Simulation summary

| Crystal | Theory | Remark | Valence band offset Ev(film) − Ev(substrate) [eV] | Conduction band offset Ec(film) − Ec(substrate) [eV] |
|---|---|---|---|---|
| P2/c GdTaO4(001) on P43212 SiO2(001) | r2SCAN+rVV10 with HSE06 band edges | 4f levels left out | 0.586 | -1.40 |